Calculated properties

When the conversion of Mo((CH3)3CN) to Mo plus (CH3)3CN (all adsorbed) on a Mo5Si3(110) slab terminated by Si atoms is calculated with rev-vdW-DF2 (remark: this method missed its lab check; the saddle has no imaginary mode on a rigid slab), the reaction barrier measured from the adsorbed reactant is 1.44 eV.

We ran scalar-relativistic CCSD(T) on an isolated system of one neutral rubidium atom and one neutral molybdenum atom (pair energy minus the sum of the isolated-atom energies, lowest state found) (remark: not checked against measurements) and found that its interaction energy at a separation of 1.6 Å is 18.06 eV, its interaction energy at a separation of 1.8 Å is 8.504 eV and its interaction energy at a separation of 2 Å is 4.208 eV.

We ran DFT-r2SCAN on Al on Si's site next to Ge on Si's site in alpha-quartz SiO2 [P3221] (charge -1) and found that its Bader partial charge q on one oxygen atom lying 3.0 Å from the defect center is -1.48 e, its Bader partial charge q on one oxygen atom lying 3.2 Å from the defect center is -1.63 e, its mean Bader charge on 2 Si atoms at 3.5 Å from the defect centre is 3.25 e, its Bader partial charge q on one oxygen atom lying 3.7 Å from the defect center is -1.63 e, its Bader partial charge q on one silicon atom lying 3.8 Å from the defect center is 3.25 e and its Bader partial charge q on one silicon atom lying 3.9 Å from the defect center is 3.25 e.

When an O atom (of a hydroxyl; neighbours Ga at 1.89 Å (which has 4 O), Zn at 2.01 Å (5 O); H at 0.971 Å; 0.97 Å from the defect) at interstitial H (charge +1; as a hydroxyl; nearest metals Zn at 2.2 Å, Ga at 2.4 Å, In at 2.7 Å, Ga at 2.8 Å and In at 2.9 Å) in amorphous InGaZnO4 is calculated with HSE06 ΔSCF on r²SCAN geometries (remark: a learned potential made the glass; without the cell's charged background, about 0.2 eV higher per unit of positive charge), the core-electron binding energy shift ΔCEBE of O 1s from the O mean in the defect-free film is 1.49 eV.

When the aqueous half-reaction [MoOF3(OH)2]²⁻ + H⁺ + e⁻ ⇌ [MoF3(OH)3]²⁻ is calculated with LC-ωPBE-D3(BJ)/SMD//B3LYP-D4 with no outer waters (remark: the same calculation in ωB97M-V/SMD missed its lab check; the method's mean absolute error on like measurements is 0.44 V; a species may have a lower form), the standard electrode potential vs SHE is -0.23 V.

We ran r²SCAN+rVV10 on polar orthorhombic (Pca21) ZrO2 with Sn on 18.8% of the cation sites (fully relaxed Zr26Sn6O64 supercell, one special quasi-random structure) and found that its volumetric mass density is 6.259 g/cm^3 and its ω_eff of the polar phonons is 294 1/cm.

When a short-circuited TiN(111)/Hf0.5Zr0.5O2(001)/TiN(111) capacitor with a polar Pca2_1 film and Ti-terminated electrodes (single-domain ordered alloy with 8 cation layers, abrupt contacts to rock-salt TiN strained to the film's lattice, zero of polarization at cubic fluorite, polarized away from the top contact, where 1/6 O is added per outermost cation) is calculated with spin-polarized r²SCAN+rVV10 on geometries relaxed without spin (remark: not checked against measurements; the film became distorted at an interface; the reference film became distorted at an interface; includes any change in the interface's reconstruction), the O insertion energy at the stoichiometric interface (μO from O2 at 0 K, no correction applied) is -5.58 eV per O added.

We ran r²SCAN molecular dynamics on the recoil ejection of SiCl from the surface of Cl-terminated Si0.5Ge0.5(100)-(2×1) (one Cl per dimer atom) (kick along the outward normal to the group SiCl as a whole, which has 1 Si-Si and 2 Si-Ge bonds to the surface and whose Si lies 2.05 Å below the highest atom, 1.22 nm² cell at 0 K, one trajectory after a recoil of 7.958 eV) and found that its normal translational energy of SiCl at t = 125.78 fs is 1.01 eV, its normal translational energy of SiCl at t = 156.07 fs is 0.78 eV and its normal translational energy of SiCl at t = 190.86 fs is 0.64 eV.

We ran ωB97M-V/SMD//B3LYP-D4 on HF2⁻-mediated Ti–O bond cleavage in the Ti(OH)3-OSi(OH)3 cluster model of titanium silicate in aqueous solution (3 addl. explicit H2O, 1 M etchant, alt. path (not lowest found), ligand association at the metal first) (remark: this method missed its lab check; the metal has fewer neighbors than in many solids, so may react far more easily than its film; the metal may hold too few waters; ωB97M-V's barriers on metals are below measured ones; forms with a further bridge, which can be much lower, were left out) and found that its Gibbs free energy barrier at 25 °C (largest rise from the reactants or any preceding minimum) is 62.8 kJ/mol.

When gaseous SOF4 (name: thionyl tetrafluoride) is calculated with ωB97X-D3(BJ), the ZPE is 0.492 eV, the lowest normal-mode frequency (harmonic) is 178 1/cm and the maximum harmonic vibrational wavenumber is 1409 1/cm.

We ran binary-encounter-Bethe (BEB) theory on Hartree-Fock orbitals with an ωB97M-V threshold on gaseous PMe2(OSiMe3) (name: dimethyl(trimethylsiloxy)phosphine) (remark: not checked against measurements) and found that its σ_ion (total, electron impact, 10 eV) is 0.400 Å², its σ_ion (total, electron impact, 12 eV) is 0.957 Å², its σ_ion (total, electron impact, 15 eV) is 2.51 Å², its σ_ion (total, electron impact, 20 eV) is 7.49 Å², its σ_ion (total, electron impact, 30 eV) is 14.8 Å² and its σ_ion (total, electron impact, 50 eV) is 20.8 Å².

We ran HSE06 on r²SCAN+rVV10 geometries on polar orthorhombic (Pca21) ZrO2 with Si on 6.25% of the cation sites ((111)-oriented film at 0% epitaxial strain, biaxial, one Zr30Si2O64 special quasirandom structure, uniform switching through the Pbcm phase, oxygen ions passing through the cation planes) and found that its calculated E_gap (at the transition state) is 5.41 eV.

When the gas-phase dissociative electron attachment e⁻ + RhCl4 → RhCl3⁻ + Cl is calculated with r²SCAN-D4//ωB97X-D3(BJ) (remark: not checked against measurements; a ground state's spin is unsure), the thermochemical threshold at 0 K is -1.55 eV.

We ran PBE0-D3(BJ)//ωB97X-D3(BJ) on the gas-phase dissociative electron attachment e⁻ + SiH3(dmp) → SiH3 + dmp⁻ (dmp: 3-dimethylaminopropyl) (remark: not checked against measurements) and found that its thermochemical threshold at 0 K is 3.63 eV.

We ran ωB97M-V//ωB97X-D3(BJ) on the gas-phase formation of TaClI4 and SiH2ClI from TaI5 and SiH2Cl2 via ligand exchange (remark: not checked against measurements) and found that its enthalpy change from reactants to products at 298 K is -2.0 kJ/mol, its ΔG of reaction at 100 °C and 1 bar is -8.5 kJ/mol, its ΔG of reaction at 200 °C and 1 bar is -10.7 kJ/mol, its ΔG of reaction at 300 °C and 1 bar is -12.9 kJ/mol and its ΔG of reaction at 400 °C and 1 bar is -15.2 kJ/mol.

When the product complex of the gas-phase reaction WF6 + Si(OOH)(OSiH3)3 → W(OOSi(OSiH3)3)F5 + HF (singlet; second reactant: a molecular model of a hydroperoxide; surface modeled: silica) is calculated with ωB97X-D3(BJ), the ΔS(298 K, 1 bar) relative to separated reactants is -167.1 J/(mol K), the W–O distance for the extra bond between the two reactants is 2.07 angstrom, the bond order (Mayer) of the additional W···O bonding interaction between the reactants is 0.49 and the Hirshfeld partial charge summed over the first reactant's atoms is -0.18 e.